| compound | space group | theory | remark | result |
|---|---|---|---|---|
| PbMgMn<sub>2</sub>F<sub>8</sub> | Cmmm, no. 65 | r2SCAN+U | - | lead 6s occupation number per atom 1.9; mean energy of the filled lead 6s states measured from the valence band edge -5.22 eV; lead 6p occupation number per atom 0.6; mean energy of the filled lead 6p states measured from the valence band edge -4.75 eV; manganese 3d occupation number per atom 5.1; mean energy of the filled manganese 3d states measured from the valence band edge -1.73 eV |
| HfTaAg | P4/nmm, no. 129 | r2SCAN | - | bulk modulus K 145 GPa |
| Tl<sub>3</sub>PbCd<sub>2</sub>F<sub>9</sub> | P-3m1, no. 164 | r2SCAN | - | distance to the convex hull 40 meV/atom; atomization energy per atom 3.50 eV atom⁻¹; density 7.17 g cm⁻³; ΔH<sub>f</sub> (incl. SOC) -2.163 eV atom⁻¹ |
| YSnGe | Cmcm, no. 63 | r2SCAN | - | germanium 4s occupation number per atom 1.4; centroid of the occupied Ge 4s PDOS (E<sub>F</sub> = 0) -8.34 eV; germanium 4p occupation number per atom 2.8; centroid of the occupied Ge 4p PDOS (E<sub>F</sub> = 0) -2.61 eV |
| Ag<sub>2</sub>InSnTe<sub>4</sub> | I-42m, no. 121 | r2SCAN+rVV10 | - | silver 4d occupation number per atom 9.9; centroid of the occupied Ag 4d PDOS (E<sub>F</sub> = 0) -4.48 eV; indium 5s occupation number per atom 1.2; centroid of the occupied In 5s PDOS (E<sub>F</sub> = 0) -6.72 eV; indium 5p occupation number per atom 1.7; tin 5s occupation number per atom 1.7 |
| LaTiSi3 | P63/mmc | r2SCAN | metallic, and in good metals electrons carry most of the heat | electronic thermal conductivity from the Wiedemann–Franz law at 300 K 31 W m-1 K-1; bulk-to-shear modulus ratio 1.36; longitudinal elastic wave velocity (v<sub>l</sub>) 6.67 km s⁻¹; speed of sound (transverse waves) 4.07 km s⁻¹; v<sub>m</sub> 4.49 km s⁻¹; Debye temperature 498 K; minimum lattice thermal conductivity κ<sub>min</sub> 1.1 W m-1 K-1 |
| AuSO<sub>4</sub> | C2/c, no. 15 | r2SCAN shifted to the HSE06 gap | - | index of refraction along b at a wavelength of 589 nm 1.89; refractive index at 589 nm nearly normal to the bc plane 2.00; n(589 nm) at 4° from c 2.23 |
| Ba<sub>3</sub>Au<sub>4</sub>In<sub>2</sub>Ga<sub>2</sub> | P-3m1, no. 164 | r2SCAN | - | volume per atom 29 Å³ per atom |
| TaFe<sub>5</sub>Pt<sub>6</sub> | Cmmm, no. 65 | r2SCAN | - | plasma frequency 4.82 eV; root-mean-square Fermi velocity 4.91 ×10⁵ m/s; figure of merit ρ<sub>0λ</sub> 11.6 ×10⁻¹⁶ Ω m²; plasma frequency along the direction where it is lowest 4.76 eV; maximum Drude plasma frequency 4.90 eV; resistivity scaling figure of merit ρλ for the best axis 10.8 ×10⁻¹⁶ Ω m² |
| Sc<sub>11</sub>Ag<sub>4</sub>In<sub>9</sub> | Cmmm, no. 65 | r2SCAN | - | indium 5p occupation number per atom 2.6; centroid of the occupied In 5p PDOS (E<sub>F</sub> = 0) -2.60 eV |
| CaPd2Zn3 | Cmcm | r2SCAN | - | plasma frequency 4.11 eV; root-mean-square Fermi velocity 5.60 ×10⁵ m/s; figure of merit ρ<sub>0λ</sub> 18.2 ×10⁻¹⁶ Ω m²; plasma frequency along the direction where it is lowest 2.84 eV; maximum Drude plasma frequency 5.21 eV; resistivity scaling figure of merit ρλ for the best axis 12.3 ×10⁻¹⁶ Ω m² |
| Mo1 O6 Sr2 Ti1 | P2₁/c | r2SCAN+U | - | mean Bader basin volume V<sub>Bader</sub> of Sr 15.7 Å^3; mean Bader basin volume V<sub>Bader</sub> of Ti 6.7 Å^3; mean Bader basin volume V<sub>Bader</sub> of Mo 10.1 Å^3; mean Bader basin volume V<sub>Bader</sub> of O 12.6 Å^3 |
| Ba<sub>3</sub>Cu<sub>2</sub>HgO<sub>6</sub> | P4/mmm, no. 123 | r2SCAN | - | volume per atom 17 Å³ per atom |
| Zr2Rh4Pt2B | I4/mmm | r2SCAN | metallic, and in good metals electrons carry most of the heat | bulk-to-shear modulus ratio 2.54; longitudinal elastic wave velocity (v<sub>l</sub>) 5.39 km s⁻¹; speed of sound (transverse waves) 2.74 km s⁻¹; v<sub>m</sub> 3.07 km s⁻¹; Debye temperature 374 K; minimum lattice thermal conductivity κ<sub>min</sub> 1.0 W m-1 K-1 |
| In(HF<sub>2</sub>)F<sub>2</sub> | C2/c, no. 15 | r2SCAN+rVV10 shifted to the HSE06 gap | - | n(589 nm) at 51° from c 1.46; index of refraction along b at a wavelength of 589 nm 1.47; principal refractive index at 589 nm (16° from a) 1.52 |
| Y<sub>2</sub>MgS<sub>4</sub> | Pnma, no. 62 | r2SCAN + spin-orbit coupling | - | magnitude of the valence-band spin splitting 0.00 meV; linear-in-k valence-band spin-splitting parameter 0.00 eV Å; CB spin splitting 0.00 meV; SOC-induced spin-splitting parameter α (conduction band) 0.00 eV Å |